First-principles data

amorphous InGaZnO4 (cooled at 270 K/ps), O atom (bonded to 1 In, 1 Ga and 1 Zn; to 1 In, 2 Ga and 1 Zn without the defect; 3.01 Å from the defect) at interstitial H (charge +1; as a hydroxyl; nearest metals Zn at 2.2 Å, Ga at 2.4 Å, Zn at 2.6 Å, Zn at 2.7 Å and In at 2.7 Å) by r2SCAN meta-GGA (remark: not checked against measurements; a learned potential made the glass; without the cell's charged background, about 0.2 eV higher per unit of positive charge; with the core hole its sign may differ) -> initial-state O 1s core-level shift (CLS) from the mean O binding energy in the defect-free film 0.98 eV, initial-state O 1s core-level binding energy shift relative to the same atom in the defect-free structure 0.31 eV